DFT results

Task: estimate the ωB97M-V//ωB97X-D3(BJ) result for gaseous C8H11 (SMILES [CH]1/C=C\CC/C=C\C1) (remark: not checked against measurements).
Answer: adiabatic electron affinity 0.56 eV

Q: What does PBE0-D3(BJ)//ωB97X-D3(BJ) give for gaseous SbH2(iPr) (name: dihydrido(isopropyl)antimony) (remark: not checked against measurements; the ion is at best metastable)?
A: The adiabatic electron affinity is -0.57 eV and the anion vertical detachment energy is 0.55 eV.

Task: estimate the PBE0-D3(BJ)//ωB97X-D3(BJ) result for gaseous SnH3Et (name: ethyltrihydridotin) (remark: not checked against measurements; the ion is at best metastable).
Answer: adiabatic electron affinity -0.51 eV and anion vertical detachment energy 0.90 eV

Task: estimate the CCSD(T)//ωB97X-D3(BJ) result for gaseous Si(NMe2) (name: (dimethylamido)silicon) (remark: not checked against measurements; a ground state's spin is unsure).
Answer: adiabatic electron affinity 0.14 eV and anion vertical detachment energy 0.32 eV

Task: estimate the B2GP-PLYP-D3(BJ)//ωB97X-D3(BJ) result for gaseous SiH2BrI (name: bromoiodosilane) (remark: not checked against measurements).
Answer: adiabatic electron affinity 0.89 eV and anion vertical detachment energy 2.51 eV

Q: What does ωB97M-V//ωB97X-D3(BJ) give for gaseous Sn(allyl)Me2 (name: (allyl)dimethyltin) (remark: not checked against measurements)?
A: The adiabatic electron affinity is 1.77 eV.

Q: What does B2GP-PLYP-D3(BJ)//ωB97X-D3(BJ) give for gaseous SnMe3(dmae) (name: (2-dimethylaminoethoxo)trimethyltin) (remark: not checked against measurements; the ion is at best metastable; a dipole-bound anion wouldn't show in this basis)?
A: The adiabatic electron affinity is -0.47 eV.

Task: estimate the r2SCAN-D4//ωB97X-D3(BJ) result for gaseous Bi(vinyl)3 (name: trivinylbismuth) (remark: not checked against measurements; the ion is at best metastable).
Answer: adiabatic electron affinity -0.02 eV and anion vertical detachment energy 0.74 eV

Q: What does r2SCAN-D4//ωB97X-D3(BJ) give for gaseous NbFCl (name: chlorofluoroniobium) (remark: not checked against measurements; a ground state's spin is unsure)?
A: The adiabatic electron affinity is 0.80 eV and the anion vertical detachment energy is 0.85 eV.

Task: estimate the B2GP-PLYP-D3(BJ)//ωB97X-D3(BJ) result for gaseous ZrF2(NMe2)2 (name: bis(dimethylamido)difluorozirconium) (remark: not checked against measurements; the ion is at best metastable; a dipole-bound anion wouldn't show in this basis).
Answer: adiabatic electron affinity -0.09 eV

Task: estimate the r2SCAN-D4//ωB97X-D3(BJ) result for gaseous CHFClI (name: chlorofluoroiodomethane) (remark: not checked against measurements).
Answer: adiabatic electron affinity (the anion is in loosely held pieces) 1.50 eV

Task: estimate the PBE0-D3(BJ)//ωB97X-D3(BJ) result for gaseous CS2 (name: carbon disulfide) (remark: not checked against measurements).
Answer: adiabatic electron affinity 0.51 eV and anion vertical detachment energy 1.37 eV

Task: estimate the PBE0-D3(BJ)//ωB97X-D3(BJ) result for gaseous MnCp2 (name: bis(cyclopentadienyl)manganese) (remark: not checked against measurements; the double hybrid and the other functionals disagree; a ground state's spin is unsure).
Answer: adiabatic electron affinity 0.42 eV

Q: What does PBE0-D3(BJ)//ωB97X-D3(BJ) give for gaseous GeMe3(StBu) (name: (tert-butanethiolato)trimethylgermane) (remark: not checked against measurements; the ion is at best metastable)?
A: The adiabatic electron affinity is -0.58 eV and the anion vertical detachment energy is 1.14 eV.

Q: What does PBE0-D3(BJ)//ωB97X-D3(BJ) give for gaseous C2F5Cl (name: chloropentafluoroethane) (remark: not checked against measurements)?
A: The adiabatic electron affinity (the anion is much stretched) is 0.68 eV and the anion vertical detachment energy (the anion is much stretched) is 3.19 eV.

Task: estimate the ωB97M-V//ωB97X-D3(BJ) result for gaseous SiH2ClI (name: chloroiodosilane) (remark: not checked against measurements).
Answer: adiabatic electron affinity 0.75 eV and anion vertical detachment energy 2.51 eV

Task: estimate the ωB97M-V//ωB97X-D3(BJ) result for gaseous Al(nPr)Cl2 (name: dichloro(propyl)aluminium) (remark: not checked against measurements).
Answer: adiabatic electron affinity 0.73 eV and anion vertical detachment energy 1.82 eV

Q: What does r2SCAN-D4//ωB97X-D3(BJ) give for gaseous HfCp2(NH2)2 (name: diamidobis(cyclopentadienyl)hafnium) (remark: not checked against measurements; more diffuse functions might bind the anion more; the ion is at best metastable)?
A: The adiabatic electron affinity is -0.57 eV and the anion vertical detachment energy is 0.22 eV.

Task: estimate the CCSD(T)//ωB97X-D3(BJ) result for gaseous C6H5Cl (name: chlorobenzene) (remark: not checked against measurements; the ion is at best metastable).
Answer: adiabatic electron affinity (the anion is much stretched) -0.34 eV and anion vertical detachment energy (the anion is much stretched) 2.27 eV

Q: What does ωB97M-V//ωB97X-D3(BJ) give for gaseous IrCl (name: iridium monochloride) (remark: not checked against measurements; includes a large, rough spin-orbit shift; a ground state's spin is unsure)?
A: The adiabatic electron affinity is 1.75 eV and the anion vertical detachment energy is 1.93 eV.

Task: estimate the ωB97M-V//ωB97X-D3(BJ) result for gaseous ScH(NHMe) (name: hydrido(methylamido)scandium) (remark: not checked against measurements).
Answer: adiabatic electron affinity 0.62 eV

Task: estimate the ωB97M-V//ωB97X-D3(BJ) result for gaseous N2O (name: nitrous oxide) (remark: the ion is at best metastable).
Answer: adiabatic electron affinity -0.06 eV

Q: What does ωB97M-V//ωB97X-D3(BJ) give for gaseous GaH2(NCMe) (name: (acetonitrile)dihydridogallium) (remark: not checked against measurements)?
A: The adiabatic electron affinity (the anion is in loosely held pieces) is 1.22 eV.

Task: estimate the ωB97M-V//ωB97X-D3(BJ) result for gaseous HfCl3(AsH3) (name: (arsine)trichlorohafnium) (remark: not checked against measurements; a ground state's spin is unsure).
Answer: adiabatic electron affinity 1.02 eV